a-Al₂SiO₅, reaction Al-O + HCl → Al-Cl + H-O of one molecule with one Al-O bond, search over bonds of this kind, lowest result by rev-vdW-DF2 on r2SCAN+rVV10 geometries (remark: barely checked against measurements; a learned potential made the glass; probably about 0.2 eV too low, to judge by coupled cluster on molecules; the search is unsure in glasses with a metal; the molecule may have easier ways to react) → transition-state energy (relative to the free gas and the empty glass) -0.20 eV
hydroxylated β-Ga2O3(010), with 5.8 terminal OH and 5.8 bridging OH per nm², surface Ga atom (bonded to 4 O, and to F of the adsorbate; 1.8 Å below the adsorbate-free surface's top heavy atom) beside intact adsorbed MoF6, coverage 0.73 per nm² by r2SCAN+rVV10 (remark: at best metastable, as a reacted form is lower; a bond of the surface opens) → shortest bond length Ga-O 1.84 Å, longest bond length Ga-O 2.05 Å, bond length Ga-F (to the adsorbate) 2.01 Å
ruthenium(0001) carrying a quarter monolayer of oxygen in hcp hollows, (2×2), band of the C-H stretch of CH bonded to two C and Ru (8 modes per cell) at the reacting site after the step RuCp2 → C10H9Ru* + H* (RuCp2 dissociates at a C-H bond of a ring), cell covering 1.0 square nanometres by GGA-PBEsol (remark: such values missed their lab check in r2SCAN+rVV10; the product may have lower forms) → harmonic wavenumber (intensity-weighted mean) 3152 cm-1
ordered Hf₀.₅Zr₀.₅O₂ in Pc, aluminum atom occupying a hafnium lattice site adjacent to a nitrogen atom occupying an oxygen lattice site, polar orthorhombic phase, Hf and Zr in alternate (001) planes, charge +3, spin 1/2, on the O site with 2 Hf and 1 Zr at a mean 2.11 Å, about C1 symmetry, nucleus: O with 1 N at 1.32 Å, 1 Hf at 2.16 Å and 1 Zr at 2.54 Å, 1.32 Å from the atom with the most spin by PBEsol on HSE06 geometries → isotropic ¹⁷O hyperfine coupling a -10.3 MHz, axial ¹⁷O hyperfine coupling b (A∥ = a + 2b) -39.6 MHz, quadrupole coupling eQVzz/h of ¹⁷O -10.8 MHz, net spin on the atom (in its Voronoi cell) 0.232 electrons
α-cristobalite SiO₂(101) with a single-silanol density of 4.9 nm⁻², reaction Si-O-H* + AlMe3 → Si-O-AlMe2* + CH4 (next cycle's ligand exchange; following O-H* + SiCl4 → O-SiCl3* + HCl and then O-SiCl3* + H2O → O-SiCl2(OH)* + HCl and then O-SiCl2(OH)* + H2O → O-SiCl(OH)2* + HCl and then O-SiCl(OH)2* + H2O → O-Si(OH)3* + HCl; the grafted Si is bonded to one O of the surface), calculated in a cell of 1.63 square nanometers by RPBE//r2SCAN+rVV10 (remark: not checked against measurements) → adsorption energy before reaction (negative if bound) -0.30 eV, reaction energy (from the separated reactants to the separated products) -1.26 eV, reaction energy (from the separated reactants to the separated products, at the best site found) -1.93 eV, reaction energy (from the separated reactants to the adsorbed products, before desorption) -1.42 eV, desorption energy of the gaseous product 0.16 eV
4H-SiC (P63mc) doped with cadmium to 3.0×10²¹ cm⁻³ (6.25% of the silicon sites), neutral dopant superlattice, h site with 4 C nearest neighbors, lattice fixed at the undoped r2SCAN value, 3m site by r²SCAN (remark: not checked against measurements; another form is close in energy, and other methods may prefer it) → mean nearest-neighbor distance of Cd 2.136 Å, shortest nearest-neighbor distance of Cd 2.103 Å, longest nearest-neighbor distance of Cd 2.147 Å, displacement of Cd from the lattice site 0.04 Å, magnetic moment per dopant 0.32 μB, mean nearest-neighbor distance of the replaced atom in the undoped host 1.888 Å
a-InGaZnO (In:Ga:Zn = 3:1:1), O atom (bonded to 4 In and 1 Zn; 2.60 Å from the defect) at an O vacancy holding one H (charge -1; as H on metal; the missing O was bonded to 2 In and 2 Zn; nearest metals Zn at 1.7 Å, Zn at 1.9 Å, In at 2.4 Å, Zn at 2.5 Å and Ga at 3.2 Å) by LAK on r2SCAN geometries (remark: such values missed their lab check; a learned potential made the glass; it may ionize in a larger cell; metals trap two of the electrons, and in HSE06 such forms are almost never as stable as charge +1; includes a lasting rearrangement of the glass) → quadrupole coupling C_Q of ¹⁷O -3.11 MHz
transition state in the aqueous cleavage of the Ge-H bond of GeH2(SiH3)-H (a cluster model of SiGe) by water (helped by H3PO4), 3 further explicit waters, etchant at 1 mol/L, direct path with no adduct; at this point: Ge-O forms, Ge-H breaks and 2 H transfers by ωB97M-V/SMD//B3LYP-D4 → Ge-H Wiberg bond order (bond to the leaving group) 0.37, intrinsic atomic orbital charge on the central Ge 0.47 e, intrinsic atomic orbital charge on the leaving H -0.15 e, Ge-O Wiberg bond order (forming bond) 0.27